First-principles data

With PBE+U, we obtain for EuNi3Al6 (Pmmn) a largest spin moment on one atom of 6.670 μB. With DFT (r2SCAN), we obtain for KSrLaWO6 (F-43m) (remark: doubtful) a mean electron mass of 0.70 electron masses. Calculations on a sheet of MoSeTe (+2.4% biaxial strain in its plane) with MACE-MPA-0 (machine-learned potential) yield an energy relative to the unstrained cell of 12.87 meV/atom and a mean in-plane stress, positive in tension of 2.416 N/m. With r2SCAN+D3(BJ), we obtain for zinc-blende GaAs (F-43m) (+2.25% shear strain between [110] and [001]) an energy relative to the unstrained cell of 2.120 meV/atom and a shear stress of 1.369 GPa. With DFT-PBE, we obtain for W2Co3Si Laves phase a lattice constant a of 4.762 Å and a lattice constant c of 7.396 Å. With CHGNet 0.3.0 (machine-learned potential), we obtain for Ruddlesden-Popper Sr2SnO4 (I4/mmm) (-0.5% (001) biaxial strain) a volume of 15.3 Å³ per atom. Calculations on ordered Sn0.125Ge0.25Si0.625 (P3m1) (P = 4 GPa) with DFT (r2SCAN) yield a lattice constant a of 3.904 Å, a lattice constant c of 12.93 Å, a density of 3.935 g/cm³, a mean distance to the nearest neighbour of 2.373 Å, a shortest distance from Si to its first shell of neighbours of 2.325 Å and a longest distance from Si to its first shell of neighbours of 2.558 Å. Calculations on Zn2STe (R3m) (+2.25% uniaxial strain along [0001], other dimensions held) with DFT (r2SCAN) (remark: without LO-TO splitting) yield a top optical phonon of 282 cm⁻¹. With Stillinger-Weber (force field), we obtain for ordered HgSe0.25Te0.375S0.375 (Pm) a volume of 28.8 Å³ per atom. Calculations on AuCu3-type ThSn3 (Pm-3m) with rSCAN yield an energy of formation of -0.42 eV per atom. Calculations on NaHgSc2Te4 (P4/mmm) with DFT-PBE yield a density of 6.141 g/cm³, a mean distance to the nearest neighbour of 3.013 Å, a lattice constant a of 6.026 Å, a lattice constant c of 6.135 Å and a mean distance from the Hg site to its 6 nearest neighbours of 3.031 Å. With DFT (LDA), we obtain for Si2CGe (P3m1) (at 16 GPa) a volume of 12.4 Å³ per atom. With PBE+U, we obtain for BaEu2Ir4Si16 (I4/mmm) an energy of formation of -0.42 eV per atom. With DFT-PBEsol, we obtain for a freestanding sheet of ordered Zr0.5Ti0.5SSe (uniaxially strained in-plane by +0.5%, normal to a shortest lattice vector) a lattice constant a of 3.543 Å, a lattice constant b of 6.197 Å, a mean distance to the nearest neighbour of 2.486 Å, a height between the outermost atoms of 3.156 Å, a shortest distance from Se to its first shell of neighbours of 2.557 Å and a longest distance from Se to its first shell of neighbours of 2.662 Å. Calculations on MgCdZn2Se4 (Pm) with DFT-PBE yield a volume of 25.8 Å³ per atom. Calculations on Li2Co3NbO8 (P6_3mc) (uniaxial strain ∥ [11-20]: +1.2%) with PET-OMat-S (machine-learned potential) yield an energy relative to the unstrained cell of 0.897 meV/atom and a uniaxial stress, positive in tension of 2.456 GPa.